an intermediate of the gas-phase insertion MoI4 + SiF2 → Mo(SiF2I)I3, triplet, with both the old and the new bonds, off the path by ωB97X-D3(BJ) -> Mo-I distance (bond that the reaction breaks) 2.73 Å, Mo-I Mayer bond order (bond that the reaction breaks) 0.79, Mo-Si distance (bond that the reaction forms) 2.35 Å, Mo-Si Mayer bond order (bond that the reaction forms) 0.97, Si-I distance (bond that the reaction forms) 2.55 Å, Si-I Mayer bond order (bond that the reaction forms) 0.72